Computed values

crystal  system  theory  remark  (+/0) donor level above the valence band [eV]  donor ionization energy (+/0) [eV]
4H-carborundum  W in an interstitial position, net spin moment: 1 μB for charge +1, 0 μB for charge 0  HISS  this method missed its lab check  2.41  1.27